HSE06, corrected for spin-orbit coupling predicts that cubic perovskite thallium manganese chloride in Pm-3m has a formation energy from the elements of -1.4 eV/atom.